Relaxed structures from a DFT study of interstitial O near the interface of amorphous La2O3 on amorphous SiO2

They can include metastable forms and reference structures, such as a clean host or a free molecule. Learned potentials proposed many of the starting structures, and made any amorphous part.

A periodic cell (La36O125Si35, charge -2), relaxed in r2SCAN:
196
Lattice="11 0 0 0 11 0 0 0 26.0342" pbc="T T T"
Si 1.39 3.803 0.112
La 4.867 10.386 0.068
O 0.945 8.084 0.24
O 5.673 8.034 0.296
La 1.316 0.746 0.458
O 7.383 10.765 0.585
La 8.709 2.917 0.814
O 9.949 0.35 0.855
O 0.127 3.158 0.896
O 2.751 3.276 0.901
La 10.324 6.393 0.933
O 2.983 10.288 1.103
La 2.8 7.016 1.409
O 6.125 3.245 1.566
O 8.806 4.916 2.241
La 7.236 8.957 2.496
O 5.366 10.539 2.456
O 0.903 6.075 2.626
O 9.519 8.253 2.603
La 6.479 5.279 2.822
O 1.27 0.825 2.907
O 8.603 1.988 2.894
O 4.113 5.694 2.934
La 10.053 10.993 3.343
La 2.726 3.787 3.378
O 2.709 8.247 3.439
La 6.346 1.492 3.485
La 3.118 10.584 3.512
O 4.059 2.141 4.098
O 6.399 7.452 4.052
La 9.625 3.857 4.283
La 0.197 7.524 4.278
O 7.878 10.239 4.37
O 6.972 4.006 4.584
O 1.004 3.586 4.944
La 4.023 7.113 4.993
O 0.303 9.777 4.989
O 10.106 1.599 5.092
O 3.59 4.871 5.61
O 10.014 5.758 5.662
O 6.307 1.389 5.827
La 1.203 1.455 5.932
O 2.999 10.643 5.974
La 7.424 8.527 6.114
O 1.832 7.308 6.151
La 5.351 3.474 6.259
La 8.472 1.003 6.575
La 1.464 5.066 6.843
O 5.254 8.183 6.858
La 1.344 9.386 7.136
O 8.753 3.106 7.605
O 10.609 0.117 7.738
O 7.387 10.27 7.674
La 4.879 10.575 7.695
O 1.452 2.754 7.836
La 8.826 5.597 7.83
O 8.908 7.919 7.817
O 6.311 4.949 8.054
O 5.002 2.034 8.331
O 10.94 5.25 8.662
O 2.788 10.165 8.695
O 2.956 5.351 8.856
La 4.865 6.795 9.107
La 9.358 9.784 9.223
La 6.999 2.974 9.328
La 10.526 2.863 9.373
La 3.146 2.893 9.504
O 5.182 9.168 9.78
O 8.754 1.351 10.053
O 8.623 4.47 10.17
La 1.262 6.116 10.495
O 0.209 8.607 10.481
O 1.168 3.716 10.795
La 2.933 9.87 10.919
O 6.298 6.616 11.013
O 2.613 1.265 11.095
O 3.283 7.315 11.078
O 8.563 9.822 11.471
O 6.453 2.491 11.62
O 4.067 3.81 11.654
La 6.437 8.85 11.674
La 8.024 5.389 12.168
La 8.395 1.132 12.274
O 4.998 10.649 12.363
Si 5.324 3.23 12.518
O 10.631 6.254 12.51
O 10.782 1.641 12.744
La 1.953 2.697 12.715
La 10.395 8.761 12.704
La 4.203 6.241 13.01
O 1.659 9.792 13.044
O 1.948 5.231 13.143
O 8.704 3.402 13.288
O 5.952 4.514 13.258
O 8.359 7.592 13.447
O 4.619 2.076 13.507
Si 4.862 0.459 13.734
Si 0.538 5.727 13.758
O 5.872 7.803 13.827
O 9.749 10.687 14.032
Si 10.672 0.97 14.237
O 10.861 4.429 14.471
Si 2.075 10.376 14.484
O 6.282 0.326 14.568
Si 7.261 7.77 14.641
O 3.611 10.902 14.594
Si 9.5 3.544 14.674
O 3.257 7.353 14.723
O 1.209 0.756 14.754
O 0.664 6.975 14.831
O 9.974 2.085 15.207
O 7.496 9.162 15.462
Si 1.98 7.685 15.576
O 1.677 9.3 15.619
O 7.422 6.588 15.736
O 8.559 4.24 15.769
Si 6.833 10.553 15.91
O 5.967 4.486 16.42
Si 7.431 5.157 16.473
O 7.932 0.471 16.66
O 5.586 10.326 16.911
O 3.353 4.111 17.004
O 2.118 7.262 17.145
O 4.606 6.364 17.499
Si 4.816 4.724 17.579
O 1.036 2.876 17.657
Si 8.379 1.19 18.033
O 7.904 5.277 18.04
Si 3.433 7.27 18.103
O 9.99 1.302 18.154
O 7.731 2.658 18.185
Si 2.517 3.349 18.155
O 4 8.775 18.298
Si 5.232 9.785 18.393
O 3.244 1.952 18.536
Si 10.889 2.526 18.741
Si 8.313 3.986 18.924
O 9.931 3.813 18.959
O 5.075 4.154 18.999
O 6.587 9.102 19.031
O 7.857 0.357 19.313
O 4.832 0.025 19.359
O 2.105 4.286 19.437
O 2.998 6.755 19.575
Si 3.728 1.11 19.802
Si 7.63 9.917 19.97
O 0.528 2.102 20.185
O 9.084 9.236 20.216
O 2.45 0.301 20.418
Si 2.595 5.452 20.427
O 7.868 4.075 20.468
O 4.282 2.104 20.96
Si 1.145 0.945 21.134
O 0.414 8.304 21.125
Si 10.268 9.419 21.325
O 10.963 10.865 21.301
O 3.766 4.857 21.356
O 6.888 10.118 21.392
O 1.453 5.967 21.499
Si 4.416 3.47 21.805
Si 7.515 3.771 21.986
Si 1.389 7.465 22.113
O 5.93 3.745 22.25
O 2.943 8.008 22.153
O 8.086 2.329 22.518
O 1.672 1.507 22.568
O 9.555 9.258 22.758
O 8.115 4.955 22.9
Si 6.331 10.059 22.869
O 4.779 9.645 23.044
O 3.673 3.154 23.252
Si 3.91 8.31 23.393
O 6.402 0.514 23.575
O 0.876 7.697 23.638
Si 2.54 2.102 23.799
O 4.958 7.158 23.814
O 7.173 8.992 23.75
Si 7.578 1.615 23.889
Si 8.744 8.635 23.973
O 8.959 7.061 24.141
Si 8.279 5.597 24.36
O 8.808 0.81 24.601
O 1.461 2.933 24.712
O 0.943 10.25 24.708
O 3.053 8.622 24.751
O 3.377 1.194 24.859
O 6.992 2.663 24.939
Si 1.345 8.733 24.861
O 6.833 5.859 25.096
Si 5.492 6.773 25.323
O 9.202 4.818 25.383
O 9.178 9.264 25.395
La 4.874 3.457 25.734
Si 8.823 10.779 25.901
O 1.364 5.382 25.997
O 4.463 5.736 26

A periodic cell (La36O125Si35), relaxed in HSE06:
196
Lattice="11 0 0 0 11 0 0 0 26.0342" pbc="T T T"
O 4.547 5.799 0.003
La 4.881 10.478 0.128
O 5.668 8.134 0.3
La 1.341 1.025 0.54
O 0.989 8.31 0.458
O 7.405 10.848 0.613
La 8.696 3.056 0.744
O 0.091 3.332 0.74
O 9.961 0.491 0.837
O 2.686 3.439 0.831
La 10.315 6.508 0.894
O 3.012 10.592 1.15
La 2.804 7.018 1.406
O 6.106 3.312 1.521
O 8.795 4.989 2.181
O 9.478 8.225 2.523
La 7.246 9.01 2.498
O 5.378 10.59 2.477
O 0.903 6.139 2.577
O 8.602 2.097 2.827
La 6.468 5.355 2.783
O 4.103 5.714 2.939
O 1.304 1.042 2.998
La 10.057 0.095 3.287
La 2.713 3.838 3.344
La 6.351 1.58 3.388
O 2.798 8.309 3.378
La 3.111 10.618 3.499
O 6.372 7.508 4.027
O 4.107 2.271 4.095
La 9.573 3.916 4.221
La 0.155 7.572 4.193
O 7.965 10.243 4.366
O 6.965 4.135 4.549
O 0.4 9.841 4.79
O 0.963 3.685 4.868
O 10.086 1.656 5.042
La 3.995 7.119 4.951
O 3.542 4.903 5.606
O 9.972 5.813 5.626
O 6.392 1.491 5.69
La 1.216 1.543 5.75
O 1.771 7.338 6.043
O 2.997 10.761 6
La 7.339 8.538 6.085
La 5.326 3.477 6.152
La 8.458 0.967 6.487
La 1.406 5.128 6.754
O 5.191 8.175 6.856
La 1.327 9.44 6.995
O 8.705 3.077 7.571
O 7.3 10.293 7.627
O 10.536 10.95 7.643
O 1.424 2.765 7.726
La 8.766 5.577 7.746
La 4.813 10.531 7.725
O 8.7 7.861 7.826
O 6.251 4.926 8.058
O 4.979 2.014 8.256
O 10.884 5.246 8.601
O 2.767 9.87 8.67
O 2.89 5.395 8.829
La 4.818 6.774 9.031
La 9.265 9.724 9.143
La 6.983 2.93 9.23
La 10.52 2.872 9.213
La 3.127 2.935 9.346
O 5.15 9.133 9.812
O 8.88 1.328 9.993
O 8.564 4.468 10.12
La 1.167 6.085 10.427
O 0.031 8.459 10.485
O 1.144 3.671 10.722
O 2.639 1.204 10.886
La 2.883 9.806 10.881
O 6.123 6.547 11.086
O 3.199 7.25 11.105
O 8.463 9.793 11.395
O 6.513 2.351 11.541
O 4.17 3.765 11.488
La 6.364 8.818 11.675
La 8.022 5.305 12.098
La 8.533 1.115 12.171
Si 5.378 3.126 12.38
La 2.003 2.57 12.547
O 4.845 10.491 12.454
O 10.689 6.222 12.64
La 10.261 8.704 12.617
La 4.261 6.058 12.742
O 0.049 1.418 12.997
O 1.542 9.627 13.042
O 6.004 4.396 13.149
O 8.871 3.331 13.192
O 1.986 5.034 13.18
O 8.187 7.542 13.318
O 4.6 2.048 13.367
Si 4.707 0.447 13.72
Si 0.606 5.582 13.814
O 5.693 7.635 13.864
O 9.491 10.666 13.945
O 3.276 0.187 14.444
Si 10.596 0.734 14.404
Si 2.026 10.135 14.48
O 10.808 4.415 14.63
Si 7.145 7.7 14.559
O 6.014 0.303 14.69
Si 9.489 3.446 14.667
O 0.978 6.769 14.914
O 0.832 0 15.194
O 9.94 1.991 15.257
O 2.53 8.841 15.34
O 7.364 9.124 15.317
O 3.553 6.301 15.438
O 8.328 4.085 15.622
O 7.468 6.574 15.686
Si 2.252 7.311 15.742
Si 6.667 10.441 15.905
O 5.72 4.744 16.175
Si 7.315 5.117 16.339
Si 4.246 5.268 16.545
O 7.746 0.335 16.715
O 3.217 4.013 16.673
O 5.455 10.025 16.897
O 2.079 7.285 17.351
O 1.06 2.577 17.563
Si 2.48 3.262 17.908
O 7.732 5.127 17.916
O 4.335 6.114 17.923
Si 8.283 1.084 18.036
O 9.901 1.185 18.105
O 7.649 2.564 18.179
Si 3.28 7.242 18.447
Si 5.229 9.679 18.45
O 3.502 2.149 18.463
Si 10.845 2.392 18.634
O 4.008 8.653 18.6
O 9.926 3.731 18.709
Si 8.312 3.907 18.812
O 2.082 4.374 19.007
O 6.606 9.041 19.053
O 4.856 0.03 19.252
O 7.819 0.313 19.366
Si 3.826 1.169 19.707
O 2.698 6.777 19.866
Si 7.621 9.867 20.013
O 0.457 2.09 20.117
O 9.089 9.215 20.232
O 2.486 0.459 20.255
Si 2.398 5.253 20.302
O 7.923 4.081 20.365
O 4.478 2.087 20.87
O 3.696 4.655 21.016
Si 1.173 0.972 21.062
O 1.017 5.252 21.2
O 0.119 10.766 21.197
O 0.273 8.154 21.308
Si 10.259 9.417 21.35
O 6.824 10.048 21.396
Si 4.453 3.444 21.744
Si 7.545 3.864 21.912
O 5.938 3.916 22.076
O 2.778 8.122 22.323
O 1.298 5.913 22.443
O 1.711 1.549 22.483
O 8.057 2.424 22.48
Si 1.244 7.571 22.457
O 8.13 5.064 22.802
O 9.492 9.5 22.757
Si 6.289 10.116 22.884
O 4.729 9.735 23.066
O 3.7 3.196 23.153
O 6.391 0.605 23.497
Si 3.826 8.449 23.492
Si 2.531 2.186 23.746
O 7.142 9.099 23.802
Si 7.548 1.708 23.854
O 4.842 7.263 23.862
O 0.745 8.014 23.91
O 8.97 7.202 23.994
Si 8.731 8.778 23.961
Si 8.285 5.748 24.256
O 8.764 0.925 24.604
O 1.479 3.104 24.589
O 3.371 1.347 24.841
O 6.938 2.766 24.875
O 3.037 8.818 24.875
O 0.965 10.509 24.886
O 6.843 6.039 24.966
Si 1.343 9.002 25.095
O 9.173 4.98 25.311
Si 5.498 6.882 25.32
O 9.192 9.38 25.383
La 4.844 3.527 25.724
O 1.356 5.56 25.893
Si 8.832 10.895 25.905
Si 1.364 3.981 26.018

A periodic cell (La36O125Si35, charge -1, net moment 1 μB), relaxed in HSE06:
196
Lattice="11 0 0 0 11 0 0 0 26.0342" pbc="T T T"
La 4.863 10.499 0.085
O 5.68 8.154 0.301
O 0.967 8.261 0.383
La 1.342 0.973 0.499
O 7.405 10.894 0.594
La 8.709 3.05 0.748
O 0.109 3.298 0.748
O 2.713 3.422 0.835
O 9.965 0.504 0.856
La 10.323 6.494 0.857
O 3.006 10.547 1.151
La 2.798 7.054 1.377
O 6.09 3.345 1.524
O 8.81 4.986 2.184
O 9.471 8.231 2.516
La 7.245 9.042 2.472
O 5.383 10.622 2.474
O 0.908 6.157 2.563
La 6.473 5.386 2.756
O 8.592 2.102 2.85
O 4.107 5.739 2.925
O 1.307 1.022 2.997
La 10.064 0.103 3.289
La 2.718 3.87 3.316
La 6.334 1.616 3.366
O 2.78 8.32 3.375
La 3.126 10.621 3.483
O 6.364 7.542 4.005
O 4.078 2.289 4.12
La 9.566 3.925 4.224
La 0.145 7.574 4.176
O 7.972 10.245 4.374
O 6.947 4.18 4.539
O 0.969 3.713 4.846
O 0.378 9.835 4.8
La 3.99 7.135 4.937
O 10.113 1.667 5.045
O 3.543 4.93 5.604
O 9.965 5.818 5.629
O 6.413 1.53 5.667
La 1.255 1.567 5.71
O 1.762 7.347 6.042
O 2.997 10.756 5.999
La 5.323 3.495 6.143
La 7.339 8.539 6.062
La 8.463 0.964 6.464
La 1.408 5.139 6.748
O 5.192 8.18 6.849
La 1.314 9.45 6.989
O 8.709 3.079 7.557
O 7.295 10.299 7.609
O 1.439 2.764 7.706
La 4.807 10.517 7.727
O 10.526 10.952 7.66
La 8.766 5.579 7.75
O 8.692 7.861 7.814
O 6.25 4.927 8.058
O 4.98 2.011 8.247
O 10.888 5.237 8.598
O 2.763 9.858 8.674
O 2.893 5.388 8.83
La 4.818 6.769 9.039
La 9.249 9.72 9.135
La 6.987 2.925 9.218
La 10.527 2.856 9.189
La 3.129 2.928 9.343
O 5.15 9.13 9.812
O 8.878 1.331 9.983
O 8.556 4.47 10.113
La 1.169 6.069 10.436
O 0.013 8.438 10.473
O 1.142 3.648 10.709
O 2.65 1.194 10.884
La 2.89 9.8 10.885
O 6.126 6.544 11.08
O 3.201 7.238 11.112
O 8.455 9.792 11.382
O 6.505 2.339 11.524
O 4.16 3.755 11.488
La 6.365 8.809 11.686
La 8.021 5.304 12.096
La 8.531 1.115 12.163
Si 5.375 3.115 12.37
O 4.854 10.484 12.465
La 2.004 2.56 12.551
O 10.678 6.216 12.634
La 10.256 8.695 12.607
La 4.254 6.048 12.768
O 0.053 1.404 12.987
O 1.529 9.614 13.023
O 6.006 4.388 13.13
O 1.971 5.029 13.149
O 8.871 3.325 13.175
O 8.181 7.551 13.306
O 4.606 2.039 13.365
Si 4.697 0.439 13.733
Si 0.601 5.579 13.808
O 5.696 7.625 13.859
O 9.48 10.661 13.92
O 3.241 0.191 14.412
Si 10.588 0.722 14.392
Si 2.012 10.116 14.467
O 10.804 4.405 14.614
Si 7.147 7.7 14.56
O 5.97 0.287 14.736
Si 9.482 3.44 14.658
O 0.983 6.764 14.898
O 9.93 1.98 15.235
O 0.81 10.968 15.181
O 2.534 8.825 15.311
O 7.355 9.127 15.31
O 3.548 6.283 15.425
O 8.315 4.077 15.598
O 7.49 6.569 15.669
Si 2.258 7.297 15.747
Si 6.64 10.419 15.942
O 5.718 4.76 16.151
Si 7.308 5.113 16.329
Si 4.237 5.257 16.562
O 7.721 0.324 16.735
O 3.239 3.987 16.672
O 5.447 9.957 16.928
O 2.076 7.281 17.341
O 1.091 2.614 17.6
O 7.727 5.118 17.899
O 4.337 6.12 17.918
Si 8.287 1.08 18.047
Si 2.505 3.33 17.988
O 9.903 1.196 18.067
O 7.631 2.552 18.2
O 3.514 2.156 18.489
Si 3.232 7.179 18.501
Si 5.202 9.628 18.492
Si 10.856 2.398 18.628
O 3.995 8.595 18.648
O 9.907 3.717 18.674
Si 8.308 3.905 18.808
O 2.203 4.479 19.019
O 6.604 9.027 19.093
O 4.843 0.005 19.257
O 7.851 0.296 19.379
Si 3.832 1.167 19.719
O 2.593 6.767 19.886
Si 7.633 9.856 20.035
O 0.426 2.043 20.108
O 2.486 0.453 20.26
O 9.096 9.198 20.268
O 7.916 4.12 20.355
Si 2.136 5.302 20.552
O 0.58 4.779 20.706
O 4.504 2.042 20.907
Si 1.174 0.965 21.06
O 3.526 4.549 21.066
O 0.115 10.769 21.233
O 0.341 8.168 21.275
Si 10.303 9.389 21.357
O 6.833 10.063 21.418
Si 4.409 3.437 21.733
Si 7.51 3.924 21.894
O 5.903 3.955 22.032
O 1.77 6.036 22.103
Si 1.426 7.564 22.333
O 2.861 8.385 22.272
O 1.727 1.541 22.486
O 8.067 2.508 22.493
O 8.075 5.135 22.796
O 9.545 9.448 22.777
Si 6.349 10.157 22.918
O 3.777 3.119 23.21
O 4.796 9.833 23.211
O 6.473 0.646 23.516
Si 3.869 8.526 23.492
Si 2.558 2.151 23.748
O 4.878 7.316 23.837
O 0.857 7.935 23.815
O 7.189 9.11 23.814
Si 7.592 1.776 23.862
Si 8.77 8.776 23.987
O 8.992 7.2 24.114
Si 8.27 5.747 24.273
O 8.813 1.003 24.628
O 1.508 3.071 24.602
O 3.356 1.286 24.867
O 6.959 2.81 24.895
O 3.066 8.809 24.895
O 0.96 10.453 24.854
O 6.832 6.036 25.001
Si 1.354 8.94 25.014
O 9.158 4.94 25.302
Si 5.495 6.914 25.305
O 9.212 9.422 25.395
La 4.851 3.572 25.687
O 1.359 5.527 25.909
Si 8.84 10.932 25.901
Si 1.383 3.948 26.024
O 4.518 5.841 26.008

A periodic cell (La36O125Si35, charge -1, net moment 1 μB), relaxed in HSE06:
196
Lattice="11 0 0 0 11 0 0 0 26.0342" pbc="T T T"
Si 1.346 3.852 0.074
La 4.881 10.414 0.085
O 0.95 8.139 0.295
O 5.645 8.084 0.258
La 1.317 0.836 0.465
O 7.388 10.785 0.587
O 9.951 0.386 0.832
La 8.702 2.987 0.779
O 0.09 3.224 0.876
O 2.705 3.317 0.856
La 10.311 6.433 0.906
O 3.001 10.441 1.102
La 2.793 6.996 1.391
O 6.081 3.281 1.543
O 8.797 4.925 2.209
O 9.474 8.188 2.534
La 7.239 8.981 2.505
O 5.371 10.566 2.45
O 0.905 6.12 2.586
La 6.472 5.318 2.787
O 1.278 0.882 2.933
O 8.585 2.024 2.851
O 4.101 5.684 2.92
La 10.06 0.027 3.296
La 2.73 3.802 3.348
La 6.329 1.547 3.402
O 2.799 8.271 3.374
La 3.12 10.578 3.475
O 6.372 7.471 4.024
O 4.059 2.182 4.101
La 9.582 3.856 4.247
La 0.133 7.507 4.226
O 7.938 10.193 4.376
O 6.953 4.097 4.55
O 0.332 9.757 4.848
O 0.985 3.631 4.878
O 10.111 1.603 5.042
La 4.001 7.092 4.952
O 3.572 4.868 5.601
O 9.978 5.754 5.638
O 6.412 1.479 5.697
La 1.235 1.491 5.784
O 2.981 10.686 5.987
O 1.782 7.287 6.052
La 7.362 8.495 6.096
La 5.353 3.461 6.191
La 8.475 0.933 6.492
La 1.445 5.079 6.782
O 5.214 8.152 6.849
La 1.328 9.383 7.021
O 8.748 3.048 7.56
O 7.328 10.256 7.631
O 1.47 2.726 7.732
La 4.827 10.468 7.739
O 10.58 10.977 7.665
La 8.812 5.554 7.79
O 8.778 7.847 7.811
O 6.291 4.887 8.063
O 5.014 1.976 8.264
O 10.932 5.207 8.623
O 2.777 9.86 8.678
O 2.927 5.354 8.851
La 4.859 6.724 9.12
La 10.556 2.825 9.223
La 7.027 2.895 9.242
La 9.31 9.711 9.159
La 3.165 2.877 9.378
O 5.157 9.085 9.812
O 8.898 1.311 10.001
O 8.596 4.437 10.128
La 1.245 6.02 10.488
O 0.088 8.47 10.48
O 1.176 3.615 10.725
O 2.671 1.169 10.912
La 2.903 9.767 10.899
O 6.238 6.556 11.071
O 3.261 7.186 11.19
O 8.5 9.785 11.386
O 6.514 2.315 11.524
O 4.17 3.753 11.495
La 6.399 8.795 11.7
La 8.068 5.323 12.111
La 8.543 1.103 12.194
Si 5.396 3.119 12.361
O 4.867 10.488 12.43
La 2.028 2.543 12.579
O 10.673 6.209 12.627
La 10.305 8.701 12.622
O 0.05 1.418 12.983
La 4.266 6.03 12.954
O 1.559 9.667 13.016
O 6.042 4.392 13.103
O 1.951 5.016 13.141
O 8.856 3.316 13.209
O 8.221 7.611 13.328
O 4.628 2.047 13.364
Si 4.745 0.442 13.7
Si 0.594 5.584 13.817
O 5.747 7.659 13.873
O 9.519 10.655 13.951
O 3.318 0.182 14.432
Si 10.621 0.734 14.401
Si 2.063 10.131 14.467
O 6.085 0.297 14.628
O 10.784 4.426 14.628
Si 7.192 7.724 14.59
Si 9.478 3.442 14.687
O 0.978 6.789 14.875
O 0.874 0.015 15.175
O 9.964 1.987 15.25
O 2.562 8.82 15.272
O 3.552 6.273 15.424
O 7.362 9.127 15.401
O 7.577 6.564 15.649
O 8.32 4.057 15.652
Si 2.298 7.274 15.71
Si 6.704 10.497 15.908
O 5.705 4.836 16.023
Si 7.284 5.123 16.313
O 7.813 0.396 16.674
O 2.967 4.322 16.805
Si 4.352 5.276 16.861
O 5.469 10.227 16.914
O 2.061 7.375 17.318
O 0.919 2.939 17.723
O 4.553 6.721 17.662
O 7.646 5.165 17.908
Si 8.281 1.162 18.015
O 9.884 1.348 18.126
Si 2.371 3.564 18.106
O 7.558 2.596 18.161
Si 3.329 7.524 18.331
O 4.761 4.528 18.377
O 3.303 2.297 18.498
Si 5.144 9.918 18.459
O 3.809 9.039 18.561
Si 10.741 2.576 18.76
O 9.732 3.832 18.942
Si 8.113 3.951 18.865
O 6.457 9.176 19.107
O 4.84 0.293 19.255
O 7.838 0.351 19.327
O 1.984 4.505 19.389
Si 3.718 1.346 19.719
O 2.913 6.931 19.755
Si 7.57 9.939 20.009
O 0.362 2.189 20.219
O 9.013 9.227 20.236
O 2.418 0.546 20.267
O 7.607 4.069 20.4
Si 2.521 5.555 20.479
O 4.318 2.261 20.916
Si 1.094 1.024 21.075
O 3.804 4.912 21.203
O 0.322 8.259 21.172
O 0.014 10.836 21.172
Si 10.234 9.44 21.305
O 6.839 10.2 21.418
O 1.453 5.984 21.643
Si 4.366 3.568 21.848
Si 7.431 3.817 21.974
Si 1.331 7.511 22.196
O 2.858 8.114 22.204
O 5.859 3.845 22.354
O 1.628 1.529 22.525
O 7.994 2.371 22.495
O 8.122 4.997 22.819
O 9.534 9.41 22.751
Si 6.295 10.107 22.896
O 4.746 9.697 23.074
O 3.523 3.283 23.21
Si 3.858 8.379 23.422
O 6.368 0.551 23.618
O 0.828 7.775 23.709
O 7.155 9.027 23.731
Si 2.46 2.158 23.77
O 4.884 7.199 23.799
Si 7.541 1.664 23.893
Si 8.736 8.703 23.931
O 8.972 7.127 24.007
Si 8.283 5.677 24.274
O 8.779 0.872 24.6
O 1.369 2.957 24.687
O 3.353 1.295 24.805
O 3.031 8.684 24.795
O 0.938 10.319 24.767
O 6.968 2.717 24.939
Si 1.329 8.804 24.924
O 6.843 5.973 24.994
O 9.175 4.906 25.327
Si 5.485 6.825 25.284
O 9.164 9.309 25.361
La 4.841 3.481 25.72
Si 8.817 10.82 25.887
O 1.345 5.426 25.951
O 4.507 5.756 25.986

A periodic cell (La36O125Si35, charge -2), relaxed in HSE06:
196
Lattice="11 0 0 0 11 0 0 0 26.0342" pbc="T T T"
O 1.339 5.335 0.042
La 4.92 10.365 0.09
Si 1.387 3.761 0.163
O 1.025 8.031 0.184
O 5.622 8.006 0.28
La 1.32 0.709 0.458
O 7.423 10.643 0.553
O 9.97 0.284 0.891
La 8.73 2.895 0.863
O 0.135 3.071 0.914
O 2.751 3.237 0.936
La 10.346 6.397 0.958
O 3.032 10.338 1.077
La 2.832 6.997 1.448
O 6.159 3.265 1.588
O 8.866 4.864 2.286
O 5.409 10.583 2.433
O 0.937 6.164 2.647
O 9.465 8.141 2.553
La 7.233 8.953 2.557
O 1.256 0.735 2.869
O 8.611 1.959 2.922
La 6.538 5.287 2.864
O 4.157 5.65 2.935
La 2.763 3.785 3.433
O 2.938 8.286 3.4
La 10.076 10.983 3.379
La 6.359 1.508 3.523
La 3.155 10.611 3.495
O 4.066 2.107 4.059
O 6.409 7.431 4.095
La 9.604 3.804 4.342
La 0.065 7.45 4.322
O 7.884 10.193 4.386
O 6.987 4.015 4.591
O 1.008 3.582 4.968
La 4.034 7.091 4.995
O 0.244 9.663 4.957
O 10.121 1.565 5.12
O 3.598 4.834 5.61
O 9.957 5.741 5.665
O 6.37 1.442 5.826
La 1.202 1.484 6.006
O 2.93 10.708 5.96
O 1.805 7.28 6.091
La 7.366 8.559 6.173
La 5.388 3.503 6.295
La 8.498 0.997 6.633
La 1.485 5.074 6.873
O 5.191 8.224 6.879
La 1.351 9.371 7.077
O 8.77 3.11 7.59
O 10.601 -0.001 7.695
O 7.342 10.298 7.695
La 8.812 5.605 7.836
O 8.842 7.917 7.828
La 4.843 10.598 7.754
O 1.428 2.775 7.879
O 6.332 4.931 8.036
O 4.987 2.062 8.323
O 10.937 5.299 8.655
O 2.753 10.152 8.689
O 2.958 5.398 8.833
La 4.831 6.884 9.153
La 9.35 9.764 9.243
La 7.01 2.977 9.308
La 10.531 2.971 9.435
La 3.147 2.941 9.528
O 5.152 9.274 9.807
O 8.792 1.387 10.026
O 8.623 4.466 10.145
La 1.273 6.188 10.498
O 0.121 8.68 10.51
O 1.208 3.793 10.782
O 6.372 6.756 10.928
La 2.898 9.946 10.927
O 3.263 7.385 10.997
O 2.616 1.351 11.119
O 8.503 9.884 11.496
O 6.434 2.473 11.57
O 4.074 3.847 11.655
La 6.391 8.918 11.711
La 8.025 5.487 12.114
La 8.424 1.226 12.231
O 10.491 6.353 12.43
O 4.916 10.658 12.397
Si 5.354 3.272 12.49
O 10.788 1.838 12.72
La 2.013 2.854 12.741
La 10.334 8.855 12.722
O 1.808 5.426 12.95
O 1.586 9.927 13.023
O 6.05 4.578 13.107
La 4.149 6.263 13.087
O 8.667 3.507 13.309
O 4.677 2.12 13.501
O 8.375 7.598 13.564
Si 4.822 0.502 13.744
Si 0.435 5.865 13.657
O 5.876 7.781 13.851
O 9.744 10.86 13.968
Si 10.676 1.136 14.188
O 10.815 4.591 14.454
Si 2.013 10.504 14.457
O 3.554 0 14.614
O 6.219 0.3 14.599
O 3.15 7.709 14.557
O 1.207 0.919 14.706
Si 9.484 3.66 14.671
O 0.581 7.139 14.701
Si 7.235 7.756 14.701
O 3.8 4.773 14.837
O 9.999 2.219 15.205
Si 1.878 7.872 15.451
O 7.453 9.154 15.526
O 1.517 9.468 15.602
O 8.577 4.305 15.833
O 7.306 6.592 15.845
Si 6.789 10.552 15.928
Si 4.396 4.808 16.284
O 5.966 4.356 16.387
Si 7.375 5.131 16.515
O 7.895 0.5 16.635
O 2.037 7.344 16.998
O 5.592 10.342 16.994
O 4.422 6.248 17.076
O 3.444 3.87 17.209
O 1.029 2.724 17.731
Si 3.389 7.178 17.872
Si 8.335 1.132 18.04
O 7.798 5.189 18.108
O 9.94 1.243 18.172
Si 2.501 3.153 18.243
O 4.088 8.595 18.207
O 7.68 2.588 18.286
Si 5.256 9.659 18.412
O 3.291 1.808 18.645
Si 10.849 2.426 18.794
O 9.912 3.736 19.012
Si 8.299 3.923 18.974
O 6.613 8.969 19.037
O 7.833 0.233 19.275
O 3.037 6.555 19.328
O 2.127 4.108 19.511
O 4.791 10.811 19.462
Si 3.756 0.952 19.909
Si 7.681 9.79 19.941
O 9.156 9.137 20.145
O 0.479 1.982 20.228
Si 2.709 5.357 20.336
O 7.795 4.035 20.506
O 2.46 0.233 20.555
O 4.406 2.013 20.965
O 4.046 4.744 21.027
O 0.486 8.18 21.064
Si 1.119 0.866 21.211
Si 10.32 9.278 21.282
O 10.987 10.735 21.336
O 6.997 9.998 21.382
O 1.687 5.909 21.484
Si 4.458 3.395 21.809
Si 7.53 3.742 22.056
Si 1.514 7.421 22.068
O 3.043 8.015 22.076
O 5.946 3.636 22.346
O 1.608 1.488 22.62
O 8.163 2.339 22.586
O 9.589 9.062 22.689
O 8.097 4.965 22.928
Si 6.424 10.006 22.853
O 4.866 9.624 22.992
O 3.528 3.252 23.13
Si 3.982 8.31 23.346
O 6.5 0.471 23.518
O 0.992 7.659 23.579
Si 2.513 2.141 23.8
O 4.996 7.133 23.776
O 7.237 8.949 23.763
Si 7.623 1.584 23.929
Si 8.8 8.571 23.973
O 8.992 7.008 24.225
Si 8.271 5.566 24.413
O 8.858 0.8 24.643
O 1.451 2.942 24.735
O 3.121 8.642 24.684
O 0.999 10.214 24.686
O 3.442 1.286 24.807
Si 1.421 8.704 24.823
O 6.976 2.583 24.984
O 6.823 5.843 25.124
Si 5.469 6.748 25.308
O 9.288 9.256 25.338
O 9.178 4.77 25.425
La 4.878 3.433 25.817
O 4.422 5.707 25.939
Si 8.87 10.726 25.909
